First-principles data

| Crystal | Space group | System | Method | Remark | Result |
|---|---|---|---|---|---|
| tetragonal TiLaNaO₄ | P4/nmm, tetragonal | S at the O position (SO) (5-fold site), 12.5% S doping | HSE06 | - | calculated widest gap near the Fermi level 2.655 eV; calculated gap between filled and empty levels 2.655 eV |
| Zr4FeGa | P4/mcc | (110) surface, 13.7 Å film | HISS | doubtful: it includes the strain energy of another functional's geometry | surface energy 1.6 J/m² |